DFT results

PBEsol gives Ru$_{65}$Ta$_{35}$ in the amorphous state (melt-and-quench method) (remark: a learned potential made the glass) a volumetric mass density of 14.2 g/cc.

r²SCAN+rVV10 predicts that monoclinic (P21/c) ZrO2 with Sc on 6.25% of the cation sites and Cl on 3.12% of the anion sites (stress-free, one quasi-random Zr30Sc2O62Cl2 cell) has a crystal density of 5.738 g/cc and an effective polar phonon frequency of 338 cm-1.

PBEsol gives W$_{60}$B$_{15}$N$_{25}$ in the amorphous state (melt-and-quench method) (remark: some light atoms bonded to each other; a learned potential made the glass) a volumetric mass density of 15.7 g/cc.

PBEsol predicts that randomly placed S atoms on Al sites in Al (Fm-3m) (5.8 per 100 lattice sites) (remark: many defects may have changed form on relaxing) has a crystal density of 2.74 g/cc and a (V − V$_{perfect}$)/V$_{perfect}$ at equal number of lattice sites (uncertainty ≥ 0.5 pp) of 2.0 %.

rev-vdW-DF2 predicts that solid C7H20BNSi (SMILES [BH3-][N+]1([Si](C)(C)C)CCCC1) (crystalline molecular solid, P21/c symmetry, primitive-cell Z = 4) has a calculated density of 1.074 g/cc, a lattice parameter along the unique axis of 10.194 Å and a wavenumber of the softest optical mode at Γ of 27 cm-1.

r²SCAN+rVV10 predicts that monoclinic P21/c Hf$_{0.5}$Zr$_{0.5}$O$_{2}$ co-doped with Y (3.12%) and P (3.12%) on the cation sublattice (fully relaxed, single Hf$_{15}$Zr$_{15}$YPO$_{64}$ SQS) has a crystal density of 7.705 g/cc and an effective polar phonon frequency of 343 cm-1.

rev-vdW-DF2 gives solid Cr(C15H39N4Si3) (C15H39N4Si3 has SMILES C[Si](C)(C)[N-]CCN(CC[N-][Si](C)(C)C)CC[N-][Si](C)(C)C) (crystalline molecular solid, P21/c symmetry, primitive-cell Z = 4) a calculated density of 1.175 g/cc and a lattice parameter along the unique axis of 15.611 Å.

rev-vdW-DF2 predicts that solid Zr(C5H5)2(CH6B)Cl (CH6B has SMILES [BH3-]C) (crystalline molecular solid, P21/c symmetry, primitive-cell Z = 8) has a calculated density of 1.607 g/cc and a lattice parameter along the unique axis of 13.168 Å.

r²SCAN+rVV10 predicts that wurtzite ZnO with Y on 12.5% of the cation sites and compensating vacancies on 6.25% of the cation sites (stress-free, one quasi-random Zn39Y6O48 cell) has a crystal density of 5.586 g/cc, an ω$_{eff}$,⊥ of the polar phonons (⊥ c) of 322 cm-1 and an effective polar phonon frequency for E ∥ c of 346 cm-1.

PBEsol predicts that tin atoms randomly occupying ruthenium lattice sites in Ru (#194) (c = 3.1/100 per lattice site) has a crystal density of 12.6 g/cc and a (V − V$_{perfect}$)/V$_{perfect}$ at equal number of lattice sites (uncertainty ≥ 0.5 pp) of 1.4 %.

rev-vdW-DF2 gives solid Hf(hmds)2(NMe2)Cl (molecular crystal, sp. gr. P21/c, Z(primitive) = 8, assumed isotypic with the Zr analogue) a calculated density of 1.513 g/cc and a lattice parameter along the unique axis of 28.991 Å.

PBEsol predicts that sulfur atoms randomly occupying silicon lattice sites in NiSi (#62) (3.1 defects per 100 lattice sites, i.e. 6% of the Si sublattice) has a crystal density of 6.09 g/cc and a (V − V$_{perfect}$)/V$_{perfect}$ at equal number of lattice sites (uncertainty ≥ 0.5 pp) of 0.3 %.